the reaction Rh(C2H5)(PF3)2* + H* → Rh(PF3)2* + C2H6* on Rh(111)
functional: optB88-vdW//rev-vdW-DF2
remark: this method puts whole depositions too far uphill
ΔE_rxn (species adsorbed separately): -0.03 eV

reaction Ru(PhEt)(chd)* → Ru(chd)* + PhEt* on Ru(0001) precovered with 5.0 O per nm², 1.59 nm² cell, PhEt: ethylbenzene, chd: 1,3-cyclohexadiene
functional: rev-vdW-DF2
remark: DFT didn't follow the whole path; the saddle is mainly another motion than the bond's breaking
Ru–C distance in the transition state, breaking bond: 2.16 Å
ν_imag of the transition state (magnitude, slab frozen): 38 cm^-1
q_Bader(ads) at the TS: 0.12 e
ZPE(TS) − ZPE(reactant state): -0.10 eV

tungsten [Pm3̄n], vacancy-mediated migration of aluminum, substituting for W, as a complex with a vacant W site
functional: DFT-r2SCAN
Q_B(Al, TS) from Bader charge analysis: 1.84 e
Al magnetic moment at the saddle point: 0.0 μB
saddle-point relaxation volume: -7.7 Å3
shortest Al-W interatomic distance at the saddle point: 2.54 Å

amorphous solid Cu₆₅Al₃₅, quenched from the melt
functional: DFT-PBEsol
remark: one sample is partly crystalline; a learned potential made the glass
electronic density of states at the Fermi energy: 0.23 states/(eV atom)

N₂H₄ on θ-TaN(0001), clean Ta-terminated slab, not dissociated, surface concentration 1.12E14 cm-2
functional: r2SCAN+rVV10
remark: this method missed its lab check; the surface is metastable, as it has a lower form; at best metastable, as a reacted form is lower in r2SCAN+rVV10
adsorbate binding energy E_b (more negative = stronger binding): -2.07 eV

monoclinic (P21/c) ZrO2 with La on 6.25% of the cation sites and compensating vacancies on 1.56% of the O sites, clamped to the polar phase's (001) plane at -1% biaxial strain, in its own lowest orientation, one quasi-random Zr30La2O63 cell
functional: HSE06 on r2SCAN+rVV10 geometries
remark: not checked against measurements
calculated energy band gap (counting any defect levels): 5.0 eV

wurtzite-structure GaN with 8.33% of its cation sites occupied by La, (0001) epitaxial film, -2% biaxial strain, alloy modeled by one Ga₄₄La₄N₄₈ SQS, polarization reversal of 48 formula units along the lowest path found without constraints
functional: r2SCAN+rVV10
remark: not checked against measurements
polarization switching barrier: 93.7 meV per formula unit

OH-terminated amorphous SiO₂ (4.1 OH nm⁻²), band of the bend of OH bonded to Si (2 modes per cell) at the reacting site after the step O-H* + Si(nPr)(OMe)3 → O-Si(nPr)(OMe)2* + MeOH, 1.5 nm² supercell
functional: r2SCAN+rVV10
remark: such values missed their lab check in r2SCAN+rVV10; one small patch, and a learned potential made the glass; the product may have lower forms
mean harmonic wavenumber weighted by IR intensity: 1057 cm^-1

reaction MoO2Cl2* + Si* → MoO2Cl* + SiCl* on Si-terminated tetragonal MoSi2(112) precovered with 16.9 Si per nm², 1.24 nm² surface supercell
functional: harmonic transition-state theory on rev-vdW-DF2
remark: this method missed its lab check on clean surfaces' barriers; the surface itself rearranges; the layer rearranges into a lower form than its reference; the layer has a lower arrangement that the search missed; the barrier may be too low, as DFT didn't follow the whole path; DFT didn't follow the whole path; may be too fast, as any rise to the separated fragments isn't counted
log10(k_f/s⁻¹) at 200 °C, per site at unit coverages: 10.0
log10(k_f/s⁻¹) at 300 °C, per site at unit coverages: 10.3
log10(k_f/s⁻¹) at 400 °C, per site at unit coverages: 10.5

chlorine at the asymmetric Σ9 (111)/(1̄1̄5)[11̄0] tilt boundary in face-centered cubic copper, 1.00 nm² per solute atom
functional: RPBE
remark: the same calculation in r2SCAN missed its lab check
lowest segregation energy, referenced to a substitutional site in bulk Cu (negative values favour segregation): -0.62 eV

amorphous InGaZnO4, O atom (bonded to 2 In and 1 Ga; 3.67 Å from the defect) at an O vacancy holding one H (charge -1; as H on metal; the missing O was bonded to 1 In, 1 Ga and 2 Zn; nearest metals Ga at 2.0 Å, In at 2.1 Å, Zn at 2.3 Å, Zn at 2.4 Å and In at 3.6 Å)
functional: HSE06 on r2SCAN geometries
remark: such values missed their lab check; a learned potential made the glass; it may ionize in a larger cell; metals trap two of the electrons, and in HSE06 such forms are almost never as stable as charge +1
¹⁷O QCC (C_Q): 5.63 MHz

the gas-phase dissociation Co(tmeda) → Co + tmeda, tmeda: tetramethylethylenediamine
functional: PBE0-D3(BJ)//ωB97X-D3(BJ)
remark: not checked against measurements; a ground state's spin is unsure
BDE at 0 K: 0.97 eV

Hf(NEt2)4 adsorbed on hydroxylated α-Al2O3(0001), with 15.3 bridging OH per nm², coverage 0.73 per nm², intact
functional: HSE06-D3//r2SCAN+rVV10
remark: not checked against measurements
adsorbate binding energy E_b (more negative = stronger binding): -1.41 eV

wurtzite aluminum nitride [P6₃mc], substitutional tin on the aluminum site, total magnetization (μB): 0 for q = +1, 1 for q = 0
functional: HISS
remark: one charge is never the lowest (negative U); such values missed their lab check
relaxation energy in charge state +1, from the equilibrium geometry of charge state 0: 1.34 eV
HR factor, q = +1, starting at the q = 0 geometry: 31
ħΩ (charge +1, +1/0 configuration coordinate): 39 meV
relaxation energy in charge state 0, from the equilibrium geometry of charge state +1: 1.04 eV
HR factor, q = 0, starting at the q = +1 geometry: 24
ħΩ (charge 0, +1/0 configuration coordinate): 39 meV

the reaction CH2OH* → HCHO* + H* on Co/Si-terminated CoSi(100)
functional: r2SCAN+rVV10//rev-vdW-DF2
remark: not checked against measurements; the slab's lower magnetic state isn't used
ΔE_rxn (species adsorbed separately): -0.28 eV

hydroxylated m-HfO₂(1̄11) slab with 2.3 singly coordinated and 2.3 bridge-bonded OH groups per nm² of surface, C atom (bonded to 2 F and C) of intact adsorbed hexafluorobutadiene, coverage = 0.76/nm2
functional: r2SCAN on r2SCAN+rVV10 geometries
remark: a bond of the surface opens
ground-state QTAIM charge of C: 0.96 e
Bader charge of C with the core hole (hole charge included): 0.24 e
number of electrons gained by the adsorbate on core-hole formation from Bader analysis, which overestimates the charge transfer: 0.19